Q: What does HSE give for AgY2Sc (P4/mmm)?
A: The formation energy is -0.10 eV per atom.

Q: What does MACE-MPA-0 (machine-learned potential) give for strontium cadmium oxide (Sr2CdO3) (Immm, #71)?
A: The formation energy is -2.29 eV per atom.

Task: estimate the GGA-PBEsol result for lead tin cadmium selenide (Pb2SnCdSe4) (Pm, #6).
Answer: formation energy -0.39 eV per atom

Q: What does TM give for Fr2CuAgTiS4 (C222, #21)?
A: The formation energy is -1.06 eV per atom.

Task: estimate the HSE result for SrCO3 (C2/m, #12).
Answer: formation energy -2.35 eV per atom
Measurements on SrCO3 (strontianite, Pnma) find a formation enthalpy of -1218 kJ/mol (298 K).

Q: What does GGA-PBEsol give for lanthanum yttrium tantalum oxide (LaYTa2O8) (C2, #5)?
A: The formation energy is -3.30 eV per atom.

Task: estimate the r2SCAN+D3(BJ) result for WNbZrSnS8 (P-1, #2).
Answer: formation energy -1.04 eV per atom

Task: estimate the r²SCAN result for TiTaSi2 (P2/m).
Answer: formation energy -0.16 eV per atom

Task: estimate the r²SCAN result for the Y-Zn-Hg-In compound Y3ZnHgIn (I4/mmm, #139).
Answer: formation energy -0.54 eV per atom

Q: What does r²SCAN give for hafnium zirconium carbide (Hf3ZrC) (Pm-3m, #221)?
A: The formation energy is -0.33 eV per atom.

Task: estimate the PBEsol+D3(BJ) result for MgHgSnPbP4 (I-4, #82).
Answer: formation energy 0.02 eV per atom

Q: What does PET-OMAD-S (machine-learned potential) give for the Ta-Ga compound Ta3Ga4 (Immm, #71)?
A: The formation energy is -0.11 eV per atom.

Q: What does GGA-PBEsol give for the Mo-Pt compound MoPt2 (I4/mmm, #139)?
A: The formation energy is -0.23 eV per atom.

Task: estimate the LDA result for SrHOBr (P63mc, #186) (remark: doubtful: it includes the strain energy of another functional's geometry).
Answer: formation energy -2.30 eV per atom

Task: estimate the r2SCAN+SOC result for the Mg-Hf-Pt-Zn compound MgHfPt4Zn2 (P4/mmm, #123).
Answer: formation energy -0.82 eV per atom

Q: What does PET-OMat-S+D3(BJ) (machine-learned potential) give for Cs2H4AsP (Imm2, #44)?
A: The formation energy is -0.30 eV per atom.

Task: estimate the GGA-PBEsol result for the Cu-In compound Cu5In (C2/m, #12).
Answer: formation energy 0.03 eV per atom

Task: estimate the GGA-PBEsol result for Mg3BN3 (P4/mmm) (started as Pmmm).
Answer: formation energy -0.87 eV per atom

Q: What does WC give for the Ca-Mg-Ag-Y compound CaMgAgY (F-43m, #216) (remark: doubtful: it includes the strain energy of another functional's geometry)?
A: The formation energy is -0.16 eV per atom.

Q: What does r2SCAN+SOC give for Ti5Te (C2/m) (remark: doubtful: it includes the strain energy of another functional's geometry)?
A: The formation energy is -0.24 eV per atom.

Task: estimate the PET-OMat-S (machine-learned potential) result for Ta2VRu3Co3Pt3 (P-1, #2).
Answer: formation energy -0.38 eV per atom

Q: What does GGA-PBEsol give for TaNbIr4Al6 (I4/mmm)?
A: The formation energy is -0.71 eV per atom.

Q: What does GGA-PBEsol give for CuAgCdSnSSe3 (P1, #1)?
A: The formation energy is -0.34 eV per atom.

Q: What does PET-MAD-S 1.6 (machine-learned potential) give for Pb2Sn2SeSTe2 (Pm, #6)?
A: The formation energy is -0.47 eV per atom.